When SiH2I2 on α-cristobalite SiO2(101) with 2.4 trimethylsiloxy and 2.4 OH groups per nm² (coverage 0.61 per nm², intact) is calculated with HSE06-D3//r2SCAN+rVV10 (remark: not checked against measurements; one of several forms of this termination), the adsorption energy E_ads (negative = exothermic) is -0.66 eV. We ran RPA+rSE@PBEsol//r2SCAN+rVV10 on H2O on a clean Si(111) slab with a (2×2) adatom–rest-atom structure (coverage 0.65 per nm², intact) (remark: this method missed its lab check) and found that its adsorption energy E_ads (negative = exothermic) is -0.35 eV. We ran RPBE-D3//r2SCAN+rVV10 on HfF4 adsorbate on non-crystalline Al2O3 with an areal density of 7.2 OH groups per nm² (coverage 0.90 per nm², intact) (remark: not checked against measurements; one small patch, and a learned potential made the glass; the surface is metastable, as it has a lower form; a bond of the surface opens) and found that its adsorption energy E_ads (negative = exothermic) is -2.01 eV.